Computed values

According to r2SCAN meta-GGA, a Ca_Y-N_O pair in C-type Y2O3 (charge +2, C1 symmetry, local vibrational mode: the only one, mainly a stretch of O-N) (remark: its lab check passed, but had no case like this) has a change in harmonic vibrational frequency on ¹⁵N labelling of the ¹⁴N atom of the defect of -25.5 cm⁻¹ and a harmonic wavenumber shift Δν for ¹⁸O-for-¹⁶O substitution at one oxygen atom 1.27 Å from the defect's nitrogen of -35.9 cm⁻¹.
At the HSE06-D3(BJ)//r2SCAN+rVV10 level, the reaction O-SnI3* + H2O → O-SnI2(OH)* + HI (co-reactant's ligand exchange; following O-H* + SnI4 → O-SnI3* + HI; the grafted Sn is bonded to one O and one OH of the surface) on OH-covered bixbyite In2O3(111), bridging OH site density 3.4 per nm² (1.78 nm² slab cell) (remark: r2SCAN+rVV10 missed its lab check on barriers; a higher saddle may lie on the way; a lower path may exist; the barrier may be largely the molecule's release from another site) shows a transition-state energy relative to the adsorbed state of 1.63 eV, an apparent activation energy (TS relative to the separated reactants) of 0.61 eV, an Eb,rev referenced to the adsorbed products of 0.20 eV and a maximum uphill energy along the full pathway through desorption, from any state to any later one of 1.99 eV.
At the optB86b-vdW on r2SCAN geometries level, dissolved Hf in Ta2N (P-31m) (rich limits set by the pure elements or spontaneous vacancies, ignoring other compounds) (remark: the same calculation in r2SCAN missed its lab check) shows a Q (V_Ta mechanism, equilibrium, Ta-rich, from the most stable site) of 6.22 eV and an equilibrium activation energy for diffusion by the Ta vacancy mechanism, relative to its most stable site (N-rich limit) of 4.67 eV.
According to DD-r2SCAN, a N_P-V_P pair in InP (most stable geometry for each charge state) has a relaxation volume (charge state +3, electron reservoir at the VBM) of 2.7 Å³, a charge-state +3 relaxation volume, Fermi level pinned to the conduction band edge of 44.8 Å³, a minimum dE_f/dε over defect orientations for biaxial tensile strain in the (001) plane, q = +3, EF at the VBM of -49 meV/%, an upper bound over defect orientations of the formation energy change per unit tensile biaxial strain in the (001) plane, charge +3, Fermi level at VBM of 8 meV/%, a strain derivative of the defect formation energy for uniaxial stress along [110] (tensile strain positive), charge state +3, EF at the VBM, minimum over defect orientations of -44 meV/% and an upper limit over orientations of the formation energy vs. tensile strain slope, uniaxial stress along [110], charge +3, Fermi energy at the valence band edge of 4 meV/%.
At the RPBE//rev-vdW-DF2 level, the reaction Rh(MeCp)(chd)* → Rh(cyclo[C(CH2)CHCHCHCH])(chd)* + H* on Rh(100) (chd: 1,3-cyclohexadiene) (remark: an adsorbed state has a lower form, perhaps behind a barrier; the reactant is unbound in this method, so this means little) shows a reaction barrier measured from the adsorbed reactant of 0.43 eV.
According to HSE06 hybrid DFT, Cu on Ga's site in zinc-blende GaSb (F-43m) (in its lowest form at each charge) (remark: not checked against measurements) has a (−/2−) level relative to the valence band maximum of 0.18 eV, a dε(-1/-2)/dP, referenced to the VBM of 7 meV/GPa and a pressure coefficient of EC − ε(-1/-2) of 146 meV/GPa.
According to HSE06 hybrid DFT, C_i near the SiO2/4H-SiC(1-100) interface (1.0 Å into the amorphous SiO2 from interface 1, bonded to 1 C + 1 O at charge +2, bonded to 1 O at charge -2, Fermi level at the VBM of 4H-SiC, against graphite) (remark: one site in one model; includes a wider rearrangement of the stack; its rebonding leaves an atom further out short of a bond; not checked against measurements) has an E_f (q = +1) of -0.27 eV, an E_f (q = 0) of 1.23 eV, an E_f (q = -1) of 4.00 eV and an E_f (q = -2) of 7.47 eV.
At the ωB97M-V/SMD//B3LYP-D4 with no outer waters level, the [Ag(C2H8N2)2]⁺ cation in water (roughly tetrahedral, singlet, ligand bound by 4 amine N; ligand, in any protonation state: ethylenediamine) shows an energy of the highest occupied molecular orbital of -8.689 eV, a LUMO eigenvalue (state may have diffuse character) of 0.925 eV, a solvation energy ΔE_solv in implicit solvent of -189.7 kJ/mol and a magnitude of the dipole moment with the center of mass as origin of 0.09 D.
At the r2SCAN+rVV10 level, the K_Cd defect in greenockite (CdS) shows a Bader charge on K for defect charge state q = +1 of 0.78 e and a Bader charge on K for defect charge state q = -1 of 0.79 e.
At the binary-encounter-Bethe (BEB) theory on Hartree-Fock orbitals with an ωB97M-V threshold level, gaseous GaMe3(PH3) (name: trimethyl(phosphine)gallium) (remark: this method missed its lab check) shows a peak electron-impact total ionization cross section (TICS) of 17.3 Å².
According to r2SCAN+rVV10, perovskite BaTiO3 with 1 La and 1 K for Ba per 8 formula units (lowest-energy arrangement identified, zero stress, space group Cm (No. 8)) (remark: not checked against measurements) has an average Ba bond length of 2.816 Å, a minimum bond length around Ba of 2.749 Å, a CN_eff(Ba) of 11.9, a maximum barium offset with respect to its site in the ideal structure of 0.10 Å, an average K bond length of 2.850 Å and a minimum bond length around K of 2.776 Å.
According to r2SCAN+rVV10, (001)-oriented polar orthorhombic HfO2 (space group Pca2_1) between short-circuited (110)-oriented tungsten electrodes (8 cation planes thick, bcc W strained to fit the film, abrupt single-domain model, polarization counted from cubic fluorite, with 1/2 H added for each outermost cation at its top interface, polarized away from the top interface, at the interface that the polarization points toward) (remark: not checked against measurements) has a vertical distance between the outermost film cations and the electrode's surface plane of 2.56 Å, a vertical buckling in the electrode's terminating layer at the interface of 0.35 Å, a Bader charge summed over the near half of the electrode, per interface area of -0.15 e/nm², an avg. Bader charge, outermost film O of -1.25 e and a max. height of film O above the film's terminating cation layer of 0.88 Å.
According to ωB97M-V/SMD//B3LYP-D4 with no outer waters, aqueous [Ga(C5H10NO2S)(H2O)4]²⁺ (octahedral, singlet, ligand bound by 1 amine N and 1 carboxyl O; ligand, in any protonation state: L-methioninate) has a Wiberg bond index between Ga and the carboxyl O of the ligand of 0.48, a Ga-N(amine) bond order (Wiberg) of 0.44, a smallest Ga–O(water) Wiberg bond index (WBI) of 0.37 and a WBI_max(Ga–OH₂) of 0.39.
At the r2SCAN + one-dimensional multiphonon theory with HSE06 coupling level, the H_i defect in MgO (spin magnetic moments of 0 and 1 μB in charge states +1 and 0, respectively) (remark: one charge is never the lowest (negative U); one vibration describes it poorly; from an extrapolated curve; other routes probably dominate; such values missed their lab check badly, and real capture can be far faster) shows a direct multiphonon electron capture cross-section at 300 K, charge state +1 of 3.3e-18 cm².
According to r2SCAN on HSE06 geometries, a Ca_Ga-P_N pair in GaN (charge 0, spin 1/2, about C3v symmetry, nucleus: Ga with 4 N at 1.91 to 2.01 Å, 5.11 Å from the atom with the most spin, mean of 3 alike) (remark: the isotropic part lacks core polarization; in a test radical the isotropic part was over 25% off the all-electron value) has a gallium-69 contact hyperfine constant of -5.50 MHz and a b(⁶⁹Ga) (axial hf term, A∥ = a + 2b) of 1.02 MHz.
According to r2SCAN meta-GGA, self-trapped holes (a peroxide at charge +2) in amorphous Ga-Zn oxide (Ga:Zn = 5:1) (arithmetic mean over sites at the VB maximum, EC − EF = 0, reference: pristine film) (remark: a learned potential made the glass; not checked against measurements, and a related check on crystals missed) has an E_f (q = +2) of 4.62 eV.